* CuGa3P2Se2 (P-4m2): r2SCAN+rVV10 average volume per atom 20.8 Å^3/atom
* Li₃Mg₅PbBi₃ (R3m): r2SCAN average volume per atom 26.1 Å^3/atom
* HgCd₃Te₄ (P4̄3m): derived from DFT (r2SCAN) energy gap Eg of the r²SCAN calculation used as input to G₀W₀ 0.74 eV
* AgCuI₂ (I4̄2d): r2SCAN+rVV10 total magnetic moment per atom 0.00 μB/atom
* trirutile zinc antimonate: r2SCAN shear modulus 96 GPa, modulus of elasticity 249 GPa
* HgZn₂SeS₂ (Cmc2₁): r2SCAN+rVV10 density ρ 5.93 g/cm^3, energy above the lowest-energy combination of other phases 47 meV atom⁻¹, crystal binding energy relative to isolated atoms 2.83 eV atom⁻¹
* Ni₂Mn₃O₈ (C2/m), start: r²SCAN: spin-polarised G0W0 from r2SCAN energy of the lowest unoccupied d state above the CBM (G0W0 from r2SCAN) 0.00 eV
* Dy3Fe6Ge5 (Immm): r2SCAN heat of formation -0.42 eV atom⁻¹